First-principles data

clean platinum (111) surface, reaction HfCpCl3 → Hf(C5H5)Cl2* + Cl* (HfCpCl3 = trichloro(cyclopentadienyl)hafnium), in-plane cell area 1.07 nm² by r2SCAN+rVV10 (remark: not checked against measurements; its electronic state is in doubt) → reaction energy to the adsorbed products, relative to the separated reactants -2.12 eV
rutile-phase TiO2 containing 2 B in place of Ti and 1 vacant O site per 12 formula units, lowest-energy config. found, stress = 0, SG P1, ideal rutile axes, a ≤ b by PBEsol (remark: not checked against measurements; the rutile cell is partly reconstructed; the rutile cell can't hold a distortion that may lower it; undoped rutile TiO2 comes out much too soft; includes local shifts around the defects) → mean polar displacement Δ_Ti along a 0.058 angstrom, mean Ti polar displacement along the b axis 0.037 angstrom, mean Ti polar displacement along the c axis 0.040 angstrom
gas-phase ion-pair formation e⁻ + SiEt(NMe2) → SiEt⁺ + NMe2⁻ + e⁻ by PBE0-D3(BJ)//ωB97X-D3(BJ) (remark: not checked against measurements) → thermochemical reaction threshold ΔE(0 K) 10.25 eV
the gas-phase reaction BiH2(NEtMe) → BiH3 + MeN=CHMe by PBE0-D3(BJ) (remark: not checked against measurements) → reaction enthalpy change, ΔH_rxn (298 K) 51.4 kJ mol⁻¹, entropy of reaction at 298 K and 1 bar 153 J/(mol K)
interstitial O in amorphous In-Ga-O with an In/Ga atomic ratio of 3/1, per-site values, averaged by HSE06 (relaxed in HSE06) (remark: a learned potential made the glass; not checked against measurements, and a related check on crystals missed) → effective correlation energy U_eff -0.94 eV
wurtzite AlN (P63mc), point defect W_Al, q = +3, defect density 1×10²⁰ cm⁻³, without phonon-carrier scattering by HSE06 (partly with r2SCAN force constants) + T-matrix and Boltzmann transport (remark: the same calculation in r2SCAN missed its lab check on dopants that give free carriers; the defect's scattering is probably a little low) → mode-averaged phonon-defect scattering rate at 2 THz with only the interatomic force constants (IFCs) perturbed 0.44 ns⁻¹, mode-averaged phonon-defect scattering rate at 3 THz with only the interatomic force constants (IFCs) perturbed 2.2 ns⁻¹, mode-averaged phonon-defect scattering rate at 4 THz with only the interatomic force constants (IFCs) perturbed 6.8 ns⁻¹, mode-averaged phonon-defect scattering rate at 6 THz with only the interatomic force constants (IFCs) perturbed 35 ns⁻¹, mode-averaged phonon-defect scattering rate at 8 THz with only the interatomic force constants (IFCs) perturbed 110 ns⁻¹, mode-averaged phonon-defect scattering rate at 12 THz with only the interatomic force constants (IFCs) perturbed 150 ns⁻¹
hexagonal GaN, point defect Na_Ga, optimal growth conditions for doping, Na at -0.15 eV and Ga at -0.27 eV on a chemical-potential scale where the pure elements are 0 by r2SCAN with HSE06 band edges (remark: not checked against measurements) → energy of formation for net charge -2 with the electron chemical potential at the VBM 7.49 eV, defect formation energy at mid-gap 4.28 eV
a stack of MoSe2, MoSe2 and WSe2 (bottom to top) in AbA BcB AbA stacking, sites lettered from the bottom, anions in capitals, strained to a common lattice by rev-vdW-DF2 with spin-orbit coupling (remark: not checked against measurements) → CBM weight on layer 2 from the bottom 44 %, CBM weight on layer 3 from the bottom 15 %
rutile-type TiO2 with 1 substitutional Al on the Ti sublattice and 1 interstitial H per 8-formula-unit cell, lowest-energy configuration found, (110) film epitaxially strained to SnO2, space group P1, axes of the ideal rutile cell with a ≤ b by r2SCAN+rVV10 (remark: this method missed its lab check; the cell is polar, so this may be a frozen ferroelectric's response; r2SCAN+rVV10 missed a lab check of how strain shifts anatase's soft mode; undoped rutile TiO2 comes out much too soft) → frequency of the soft mode polarized along a 81 cm^-1, soft TO mode frequency for E ∥ b 62 cm^-1, wavenumber of the soft transverse optical phonon polarised along c 81 cm^-1, soft-mode fraction of the ionic dielectric tensor component ε_ion,aa 0.18, fractional soft-mode contribution to ε_ion along b 0.14, proportion of the ionic dielectric response along c arising from the soft phonon 0.18
pair of neutral Se and Xe atoms in vacuum, lowest-energy state found, with respect to the isolated atoms by scalar-relativistic PBE0 (remark: not checked against measurements) → interatomic potential energy U(r) at r = 1.3 Å 71.18 eV, interatomic potential energy U(r) at r = 1.4 Å 48.63 eV, interatomic potential energy U(r) at r = 1.5 Å 32.94 eV, interatomic potential energy U(r) at r = 1.6 Å 22.09 eV, interatomic potential energy U(r) at r = 1.8 Å 9.600 eV, interatomic potential energy U(r) at r = 2 Å 3.984 eV
amorphous oxide with a metal composition of In:Ga:Zn = 1:2:1, O atom (bonded to 1 In, 1 Ga and 2 Zn at 1.90 to 2.21 Å), defect-free, melt-quenched sample 4 by r2SCAN with semicore states (remark: such values missed their lab check; a learned potential made the glass) → nuclear quadrupole coupling constant C_Q of ¹⁷O 2.69 MHz
amorphous In-Ga-Zn oxide (In:Ga:Zn = 2:1:2), O atom (bonded to 3 In and 1 Zn at 2.00 to 2.39 Å), defect-free, quenched sample 4 by r2SCAN with semicore states (remark: such values missed their lab check; a learned potential made the glass) → nuclear quadrupole coupling constant C_Q of ¹⁷O 2.07 MHz
gas-phase EI fragmentation HfOBr + e⁻ → [HfBr]⁺ + O + 2e⁻ by B2GP-PLYP-D3(BJ)//ωB97X-D3(BJ) (remark: not checked against measurements) → thermochemical reaction threshold ΔE(0 K) 14.61 eV
oxygen vacancy in 3:2:1 amorphous In-Ga-Zn oxide (In:Ga:Zn cation ratio), number of atoms: 174, sample index: 2, Fermi level: CBM, reference: ½O2 by DD-PBE0 (remark: a learned potential made the glass; not checked against measurements; the highest saddle's energy is only estimated; corrected for the glass's own relaxation) → E_f + Em (lowest formation energy, long-range migration barrier), q = +2 3.81 eV
2×1-reconstructed Si(100) with both atoms of each dimer terminated by one H apiece, reaction Si-H* + Hf(MeCp)2Me(OMe) → Si-Hf(MeCp)2Me* + MeOH (Hf(MeCp)2Me(OMe) = methoxo(methyl)bis(methylcyclopentadienyl)hafnium), in-plane cell area 1.18 nm² by rev-vdW-DF2//r2SCAN+rVV10 (remark: r2SCAN+rVV10 missed its lab check on barriers; a lower path may exist; the saddle may be that of another motion) → activation energy from the adsorbed state 1.38 eV, apparent barrier (transition state vs. separated reactants) 0.73 eV
an isolated pair of neutral Sc and Ir atoms, lowest electronic state found, relative to the separate atoms by scalar-relativistic LDA (remark: not checked against measurements) → interatomic potential energy U(r) at r = 0.3 Å 9109.6 eV, interatomic potential energy U(r) at r = 0.35 Å 6095.5 eV, interatomic potential energy U(r) at r = 0.4 Å 4179.1 eV, interatomic potential energy U(r) at r = 0.45 Å 2931.5 eV, interatomic potential energy U(r) at r = 0.5 Å 2110.2 eV, interatomic potential energy U(r) at r = 0.6 Å 1162.8 eV
interstitial H near the interface of Si0.5Ge0.5 on Si(001) with the Si0.5Ge0.5 coherently strained, 4.1 Å from interface 1 into the Si, q = +1: bonded to 2 Si, q = -1: bonded to 1 Si by r²SCAN (remark: one site in one model; the same calculation in HSE06 missed its lab check) → +1/-1 trap level above the Si0.5Ge0.5 valence band edge 0.07 eV
corundum (Al2O3), point defect Nb_Al by DD-RSH-CAM → zero-phonon line (ZPL) for electron capture at q = +2 5.36 eV, relaxation energy for electron capture in charge state +2 1.35 eV, average phonon energy ⟨ħω⟩ for electron trapping at a defect of charge +2 100 meV, lower bound on the Huang–Rhys factor S for electron capture in charge state +2 13.4, classical electron capture barrier ΔEb (initial charge +2) 2.99 eV, PL peak position for radiative electron capture by the +2 charge state 4.01 eV
amorphous Al2O3 on ZnO(11-20), mean line of the regular Al atoms inside the amorphous Al2O3 in a stack by r2SCAN ΔSCF on HSE06 geometries (remark: one small model of the interface) → binding energy Eb of aluminum 2p electrons from the top of the ZnO valence band, anchored to one experimental line 73.14 eV
the gas-phase dissociative ionization e⁻ + GeMe → Ge⁺ + CH3 + 2 e⁻ by r2SCAN-D4//ωB97X-D3(BJ) (remark: not checked against measurements) → thermochemical reaction threshold ΔE(0 K) 10.45 eV
a-HfO2 functionalized with OH at 6.7 groups/nm², surface Hf atom (bonded to 6 O, and to N of the adsorbate; 3.2 Å below the adsorbate-free surface's top heavy atom) beside intact adsorbed SiMe2(NMe2)2, coverage = 0.84/nm2 by r2SCAN on r2SCAN+rVV10 geometries (remark: one small patch, and a learned potential made the glass) → Q_Bader of Hf (ground state) 2.62 e, net Bader charge of the core-ionized hafnium atom, core-hole charge included 2.75 e
180° wall with an (010) wall plane in the polar o-phase (Pca2_1) of Hf0.5Zr0.5O2, with the tetragonal pattern reversed and the polar layers shifted by half a cell, cations ordered in planes that alternate along c, at +2% biaxial strain across the polar axis by r²SCAN (remark: not checked against measurements) → polarization discontinuity across the wall, O retained in its cation tetrahedron 86.3 μC/cm²
low-k organosilicate glass (SiCOH) with a 2:3 CH3:Si ratio (Si27C18O45H54 supercell), reaction Si-CH3 + HCl → Si-Cl + CH4 of one molecule with one Si-CH3 bond, attack at the Si of one SiO3C1 unit, 1.84 Å bond picked for low saddle-point energy, leaving C attached to 3 H and 1 Si at 109°, 112° and 112° to this bond by PBE0-D3(BJ) on r2SCAN+rVV10 geometries (remark: barely checked against measurements; the glass is a bond-switching model; probably about 0.2 eV too low, to judge by coupled cluster on molecules) → barrier height ΔE‡ relative to the infinitely separated molecule and glass 1.35 eV, energy barrier relative to the most stable pre-reaction complex at the bond 1.70 eV
amorphous indium-zinc oxide (1:1 In:Zn), In atom (bonded to 5 O; 3.71 Å from the defect) at an O vacancy holding one H (charge +1; as H on metal; the missing O was bonded to 4 In; nearest metals In at 2.1 Å, In at 2.1 Å, In at 2.4 Å, In at 2.5 Å and In at 3.6 Å) by r²SCAN (remark: not checked against measurements; a learned potential made the glass; without the cell's charged background, about 0.2 eV higher per unit of positive charge; with the core hole its sign may differ) → ΔEB(In 1s, initial state) with respect to the pristine-film In average -0.12 eV, initial-state indium 1s core-electron binding energy minus that of the same atom without the defect 0.03 eV
amorphous Al2O3 between TiN(001) electrodes with 5.2 more O per nm², O atom (bonded to 1 H at 1.00 Å and 3 Al at 1.91 to 2.09 Å; bonded to the added H; 3.5 Å into the amorphous Al2O3 from the electrode's outer plane) at interstitial H (2.5 Å into the amorphous Al2O3 from the electrode's outer plane) in a stack by r2SCAN ΔSCF (remark: atoms' shifts narrowly missed their lab check; one small model of the interface; the stack has a lower, rebuilt form) → ΔEB(O 1s) relative to the same atom in the defect-free system 2.29 eV
S substituting for Si at the coincidence interface of Pnma NiSi(010) with two sheets of graphene, one solute atom in 1.13 nm², cells matched 4:21 at the surfaces, in-plane twist 12.6°, graphene strains 2.4% and 1% by r2SCAN+rVV10 (remark: not checked against measurements; an idealized interface, with no sites tried inside the graphene) → segregation energy at the most stable site, relative to a substitutional site in bulk NiSi (negative = favorable segregation) -2.02 eV
hexafluoroacetylacetone (enol) adsorbed on hydroxylated bixbyite Y2O3(111), with 3.1 bridging OH per nm², coverage 0.52 per nm², intact by r2SCAN+rVV10 (remark: at best metastable, as a reacted form is lower in r2SCAN+rVV10) → net atoms-in-molecules (Bader) charge on the adsorbate -0.42 e, vacuum level shift upon adsorption 0.60 eV
neutral Cl-loss channel leading to the loose ion–neutral complex [SnCl3·THF]⁻ in gas-phase DEA to SnCl4·THF, thf: tetrahydrofuran by r2SCAN-D4//ωB97X-D3(BJ) (remark: not checked against measurements) → thermochemical reaction threshold ΔE(0 K) -0.29 eV
the reaction MoO2(acac)2* → MoO(acac)2* + O* on Mo(321), acac: acetylacetonate by rev-vdW-DF2 (remark: this method missed its lab check; the barrier may be far too high, as the path may not begin at the reactant's lowest pose) → forward activation barrier from the adsorbed reactant 1.50 eV, transition-state energy referenced to the vapor-phase reactant -5.22 eV
free-standing monolayer h-BN with a single B vacancy, at 6% biaxial tension, in a periodic sheet of 71 atoms by HSE06+rVV10 on r2SCAN+rVV10 geometries → top filled electronic level, measured from the vacuum level -6.78 eV, lowest unoccupied level relative to vacuum -4.36 eV
pair of neutral Cr and Lu atoms in vacuum, head-on impact, CM-frame energies, lowest electronic state obtained by scalar-relativistic LDA (remark: not checked against measurements) → internuclear separation at closest approach for E = 1 eV 1.696 angstrom, internuclear separation at closest approach for E = 3 eV 1.609 angstrom, internuclear separation at closest approach for E = 10 eV 1.450 angstrom, internuclear separation at closest approach for E = 30 eV 1.260 angstrom, internuclear separation at closest approach for E = 100 eV 1.030 angstrom, internuclear separation at closest approach for E = 300 eV 0.827 angstrom
F–P bond cleavage in adsorbed PF, leaving F* and P*, on RuAl(100) with Al termination by rev-vdW-DF2 (remark: this method missed its lab check; no saddle, as the path falls straight to the products) → maximum energy along the proposed reaction path, relative to the adsorbed reactant 0.16 eV